{"compound": "hexagonal Li₃Sb", "space_group": "P6₃/mmc", "method": "DFT-r2SCAN", "ε(0)": 11.5}
{"compound": "chalcopyrite CdSiAs₂", "space_group": "I4̄2d", "system": "gap: HSE06, wavelength: 589, thickness: 500", "method": "r²SCAN+rVV10 with independent particles and HSE06's gap, at long wavelengths", "index of refraction n(λ → ∞) at the independent-particle level": 3.27, "static birefringence Δn (IPA)": 0.025}
{"compound": "ZrFeTe", "space_group": "F4̄3m", "method": "r²SCAN, of the electrons alone", "refractive index n": 4.314, "n_max − n_min": 0.000}
{"compound": "SrNbO2N", "space_group": "P4mm", "method": "DFT-r2SCAN", "cell volume per atom [Å³ per atom]": 14.0}
{"compound": "Ba2TiO4", "space_group": "I4/mmm", "method": "DFT-r2SCAN", "ε_elec from r2SCAN": 4.73}
{"compound": "BeCaF₄", "space_group": "I4₁/amd", "method": "DFT-r2SCAN", "crystallographic density Dx [g/cm³]": 2.89, "E_compound − E_competing phases [meV atom⁻¹]": -32, "energy of cohesion [eV per atom]": 5.47}
{"compound": "antifluorite Rb₂O", "method": "r²SCAN, averaged at 300 K", "average effective mass of holes [m_0]": 4.33}
{"compound": "AuTlS₂", "space_group": "I4̄2d", "method": "r²SCAN+rVV10", "formation energy from the elements [eV per atom]": -0.04}
{"compound": "MgCa₂TeO₆", "space_group": "R3̄", "method": "DFT-HSE06", "theoretical band-gap energy [eV]": 5.14}
{"compound": "AlSrSi", "space_group": "P6̄m2", "experiment": "AlSrSi (phase not stated): superconducting temperature 5.1 K", "method": "anisotropic Eliashberg theory in PBEsol", "Tc (aniso. Eliashberg) [K]": 4.8}
{"compound": "Eu₂H₃Cl", "space_group": "P3̄m1", "method": "DFT-r2SCAN", "remark": "the magnetic order is undecided", "net spin moment [Bohr magnetons per atom]": 2.33}
{"compound": "TlLiHPO₃", "space_group": "P31c", "experiment": "TlLiHPO3 (monoclinic, C2): density 4.91 g/cm³ (single crystal)", "method": "r²SCAN+rVV10", "crystallographic density Dx [g/cm³]": 4.75, "energy of cohesion [eV per atom]": 4.39}
{"compound": "Cu3Tl2Al8Pb2", "space_group": "I4/mmm", "method": "DFT-r2SCAN", "cell volume per atom [Å³ per atom]": 20.6}
{"compound": "HgMgCa", "space_group": "Pnma", "method": "DFT-r2SCAN", "formation energy from the elements [eV per atom]": -0.45}
{"compound": "Ag₃Na₂RbSb₂", "space_group": "R3̄m", "method": "r²SCAN+rVV10", "formation energy from the elements [eV per atom]": -0.36}
{"compound": "Tl2PbS2", "space_group": "R-3m", "method": "DFT-r2SCAN", "theoretical minimum direct band gap [eV]": 0.61}
{"compound": "Ni₂Li₃", "space_group": "I4₁/amd", "method": "DFT-r2SCAN", "cell volume per atom [Å³ per atom]": 13.7}
{"compound": "Bi₂Pt₂ScBa", "space_group": "P3m1", "method": "r²SCAN+rVV10", "net spin moment [Bohr magnetons per atom]": 0.00}
{"compound": "CaIn3", "space_group": "Pm-3m", "system": "wavelength: 532, thickness: 10", "method": "DFT-r2SCAN", "lowest principal plasma energy [eV]": 7.36, "median-to-maximum ratio of the plasma frequencies along the three principal axes": 1, "optical reflectivity at a wavelength of 532 nm [%]": 85, "localised surface plasmon Q factor (−ε1/ε2) for 532 nm light": 2.30, "L*": 94, "a* value": 0.00}
{"compound": "YRbS₂", "space_group": "R3̄m", "method": "DFT-r2SCAN", "remark": "without LO-TO splitting", "highest optical phonon frequency at Γ [cm-1]": 273}
{"compound": "Cu2SiTe2S", "space_group": "Cc", "method": "r²SCAN+rVV10", "cell volume per atom [Å³ per atom]": 22.4}
{"compound": "Zn₂AgPd", "space_group": "Fm3̄m", "method": "DFT-r2SCAN", "crystallographic density Dx [g/cm³]": 9.78, "E_compound − E_competing phases [meV atom⁻¹]": 34, "energy of cohesion [eV per atom]": 2.78, "density of states at the Fermi level [per eV per atom]": 0.29}
{"compound": "2H-WS₂", "space_group": "P6₃/mmc", "experiment": "band gap 1.35 eV (indirect)", "method": "DFT-HSE06", "theoretical band-gap energy [eV]": 1.57}
{"compound": "CaPdH", "space_group": "P4/mmm", "method": "linear response in PBEsol", "λe-ph": 0.34}
{"compound": "SnThBa₂O₆", "space_group": "C2/m", "method": "DD-r²SCANH with spin-orbit coupling", "theoretical band-gap energy [eV]": 6.59}
{"compound": "Ag₆PdNa", "space_group": "Fm3̄m", "method": "DFT-PBE", "theoretical band-gap energy [eV]": 0.00}
{"compound": "CrAl₂O₆", "space_group": "R3m", "method": "DFT-r2SCAN", "formation energy from the elements [eV per atom]": -2.50}
{"compound": "AgNdSb₂", "space_group": "P4/nmm", "method": "r²SCAN+rVV10", "remark": "4f moments left out", "net spin moment [Bohr magnetons per atom]": 0.00}
{"compound": "AuPO₄", "space_group": "Ibam", "method": "vdW-DF3-opt2", "crystallographic density Dx [g/cm³]": 6.46, "E_compound − E_competing phases [meV atom⁻¹]": 28}
{"compound": "BaYInTe3", "space_group": "Imm2", "method": "DFT-PBE", "net spin moment [Bohr magnetons per atom]": 0.00}
{"compound": "SrAtF", "space_group": "P4/nmm", "method": "r²SCAN+rVV10", "crystallographic density Dx [g/cm³]": 6.23, "E_compound − E_competing phases [meV atom⁻¹]": -55}
{"compound": "Ga₂GeI₂", "space_group": "I4̄m2", "method": "r²SCAN+rVV10", "E_compound − E_competing phases [meV atom⁻¹]": -7}